DFT (r2SCAN) run on Sc4Zn3Si (R-3m), neutral antisite Si on the Zn sublattice (next to 8 Sc and 6 Zn), 32-atom host supercell finished: average DOS within approximately ±0.4 eV of the Fermi level = 0.580 states/eV per atom
DFT (r2SCAN) run on Hf3ZrC2 (R-3m), vanadium on the Hf site, 1 of 12 replaced finished: average DOS within approximately ±0.4 eV of the Fermi level = 0.541 states/eV per atom
DFT (r2SCAN) run on In2Ga2Al2N3AsP2 (P1) finished: average DOS within approximately ±0.4 eV of the Fermi level = 0.092 states/eV per atom, enthalpy of mixing ΔH_mix from the R3 end members Ga4Al2N3AsP2 and In4Al2N3AsP2 = -56.71 meV per atom
DFT (LDA) run on Mg6CuGaO8 (P4/mmm), neutral Mg monovacancy (site 1 of 3), 32-atom host supercell finished: average DOS within approximately ±0.4 eV of the Fermi level = 0.141 states/eV per atom
hybrid DFT (HSE06) run on Au3Cu5Sn8 (P-3m1), neutral Sn monovacancy (site 4 of 4), 48-atom host supercell finished: average DOS within approximately ±0.4 eV of the Fermi level = 0.298 states/eV per atom
r²SCAN+SOC run on Pt2Al3 (P-3m1), Bi on the Pt site, 1 of 12 replaced finished: average DOS within approximately ±0.4 eV of the Fermi level = 0.220 states/eV per atom
r²SCAN+rVV10 run on Sr3Cu9Al2 (C2/m), Ni on the Cu site (4-fold site), 1 of 18 replaced finished: average DOS within approximately ±0.4 eV of the Fermi level = 0.418 states/eV per atom
r²SCAN+D3(BJ) run on Y3Ir2Ga9 (C2/m) finished: average DOS within approximately ±0.4 eV of the Fermi level = 0.240 states/eV per atom
DFT-PBEsol run on Ti4Al7Ge (P-1), close dopant pair finished: average DOS within approximately ±0.4 eV of the Fermi level = 0.514 states/eV per atom, E_int of the pair (< 0 for attraction) = 0.202 eV
DFT (LDA) run on Hf2Ge (I4/mcm), Au on the Hf site, 1 of 16 replaced finished: average DOS within approximately ±0.4 eV of the Fermi level = 0.573 states/eV per atom
DFT (r2SCAN) run on Sc6Ag5Bi (Immm), neutral Ag vacancy (site 1 of 3), 24-atom cell finished: average DOS within approximately ±0.4 eV of the Fermi level = 0.918 states/eV per atom
optB88-vdW run on NiB (Cmcm) finished: average DOS within approximately ±0.4 eV of the Fermi level = 0.313 states/eV per atom
MVS run on Y8NSe3S3 (R-3m), neutral Y monovacancy (5-fold site), 30-atom host supercell finished: average DOS within approximately ±0.4 eV of the Fermi level = 0.377 states/eV per atom
LAK run on KAgF3 (I4/mcm) finished: average DOS within approximately ±0.4 eV of the Fermi level = 0.280 states/eV per atom
BLYP run on CaYAuAg (F-43m), neutral Ca vacancy, 32-atom cell finished: average DOS within approximately ±0.4 eV of the Fermi level = 0.718 states/eV per atom
hybrid DFT (HSE06) run on LaZnSi (P63/mmc) finished: average DOS within approximately ±0.4 eV of the Fermi level = 0.457 states/eV per atom
HSE12s run on La5Sn2O12 (C2/m), Tl on the Sn site, 1 of 4 replaced finished: average DOS within approximately ±0.4 eV of the Fermi level = 0.717 states/eV per atom
DFT (LDA) run on Sc3CoGa3Ge2 (P31m) finished: average DOS within approximately ±0.4 eV of the Fermi level = 0.380 states/eV per atom
DFT (r2SCAN) run on HfSnS2Te2 (Cm) finished: average DOS within approximately ±0.4 eV of the Fermi level = 0.272 states/eV per atom
hybrid DFT (HSE06) run on MgIrAgIn (F-43m), Pt on the Ag site, 1 of 8 replaced finished: average DOS within approximately ±0.4 eV of the Fermi level = 0.318 states/eV per atom
DFT-PBEsol run on PdNiGe2 (P2_1/m), Ga on the Ge site (8-fold site), 12.5% Ga substitution finished: average DOS within approximately ±0.4 eV of the Fermi level = 0.310 states/eV per atom
DFT (r2SCAN) run on MgNi6In5 (C2/m) finished: average DOS within approximately ±0.4 eV of the Fermi level = 0.521 states/eV per atom
HISS run on Pt2Pd3 (I4/mmm), neutral Pd monovacancy (next to 8 Pd and 4 Pt), 25-atom host supercell finished: average DOS within approximately ±0.4 eV of the Fermi level = 0.997 states/eV per atom
HSE12s run on La3FeGa3Ge2 (P31m) finished: average DOS within approximately ±0.4 eV of the Fermi level = 0.362 states/eV per atom